{"formula": "Y3Co2Al9", "sg": "C2/m, #12", "case": "neutral antisite cobalt on the yttrium sublattice (17-fold site), cell size N_atoms = 28", "xc": "DFT (PBEsol)", "remark": "doubtful: it relaxed to a cell whose proportions differ from the given one's by over 8%", "DOS near EF (about ±0.4 eV) [states/eV per atom]": 0.581}
{"formula": "Fe3Co2Ni", "sg": "P4mm, #99", "xc": "MEAM (force field)", "G_VRH [GPa]": 67.45, "aggregate Young's modulus Y (VRH) [GPa]": 181.4, "elastic modulus C11 [GPa]": 327.9, "elastic modulus C12 [GPa]": 90.76, "elastic modulus C13 [GPa]": 161.2, "elastic modulus C33 [GPa]": 272.9}
{"formula": "MnIrPt2", "sg": "P4/mmm, #123", "case": "silver incorporated on the iridium sublattice, 1 of 8 replaced", "xc": "HSE06 hybrid DFT", "DOS near EF (about ±0.4 eV) [states/eV per atom]": 0.537, "spin polarisation in the vicinity of the Fermi level [%]": 1.09, "net μ_spin per cell [μ_B]": 0.933, "maximum atom-resolved spin moment [μ_B]": 4.347}
{"formula": "Rh3Ni", "sg": "Fmmm", "xc": "HSE06 hybrid DFT", "theoretical band gap Eg [eV]": 0.00}
{"formula": "CaTi2O4-type MgAl2O4", "case": "arsenic incorporated on the oxygen sublattice (next to 4 Al), 1 of 40 replaced", "xc": "SCAN+rVV10", "net μ_spin per cell [μ_B]": 1, "maximum atom-resolved spin moment [μ_B]": 0.389}
{"formula": "WRuGe2", "sg": "Fm-3m", "case": "neutral W-on-Ru antisite, 32-atom cell", "xc": "r2SCAN meta-GGA", "mean outward relaxation of the nearest neighbours around the defect [Å]": 0.071, "largest atomic shift in the host crystal [Å]": 0.189}
{"formula": "PtNi5Al6", "sg": "Cmmm, #65", "case": "neutral carbon interstitial, cell size N_atoms = 36", "xc": "r2SCAN meta-GGA", "DOS near EF (about ±0.4 eV) [states/eV per atom]": 0.355}
{"formula": "Co3Pt4Cu", "sg": "P4/mmm, #123", "case": "(110) facet, 5.7 Å thick film", "xc": "HSE06 hybrid DFT", "remark": "doubtful: the cells may be in different spin or electronic states, so their differences needn't come from the stated change", "net magnetization [μ_B/atom]": 1.07}
{"formula": "WRh", "sg": "P4/mmm, #123", "case": "(110) facet, 11.6 Å thick film", "xc": "MS-PBEl", "electron work function [eV]": 4.47}
{"formula": "ordered Hg0.25Zn0.75Te", "sg": "Cm, #8", "xc": "PBEsol+D3(BJ)", "effective mass of electrons [m_0]": 0.05}
{"formula": "MgCdZn4O6", "case": "slab cut parallel to the (100) plane, ~13 Å slab cut parallel to {001} of the tetragonal parent structure, with Ni occupying the outermost Zn sites", "xc": "r2SCAN meta-GGA", "net magnetization [μ_B/atom]": 0.33}
{"formula": "Pt3NiCuAl7", "sg": "Amm2, #38", "case": "neutral aluminum vacancy (site 2 of 5), cell size N_atoms = 24", "xc": "r2SCAN meta-GGA", "DOS near EF (about ±0.4 eV) [states/eV per atom]": 0.412}